Calculated properties

Cs<sub>2</sub>CaCl<sub>2</sub>I<sub>2</sub> (I4/mmm, tetragonal) by HSE06 => calculated bandgap 5.36 eV
Rh<sub>3</sub>PtAl<sub>4</sub> (P4/mmm, tetragonal) by PBEsol => calculated bandgap 0.00 eV